Calculated properties

At the r²SCAN level, an O atom (bonded to 3 In and 1 Ga; 3.40 Å from the defect) at an O vacancy holding one H (charge -1; as H on metal; the missing O was bonded to 3 In; nearest metals In at 1.9 Å, In at 1.9 Å, In at 2.0 Å, Zn at 2.9 Å and Ga at 3.5 Å) in amorphous InGaZnO₄ generated with a cooling rate of 3 K/ps (remark: not checked against measurements; a learned potential made the glass; metals trap two of the electrons, and in HSE06 such forms are almost never as stable as charge +1; includes a lasting rearrangement of the glass; without the cell's charged background, about 0.2 eV higher per unit of positive charge; with the core hole its sign may differ) shows an O 1s XPS binding energy shift (initial-state approximation) referenced to the mean of all O sites in the defect-free film of 0.88 eV and a ΔEB(O 1s, initial state) with respect to the same site in the defect-free cell of 0.03 eV.